We ran r²SCAN on rhombohedral NdAlO₃ (at 600 K) and found that its lattice thermal conductivity κ_L in the a direction is 3.9 W/m-K, its phonon thermal conductivity along b is 3.9 W/m-K and its LTC along the c-axis is 5.5 W/m-K.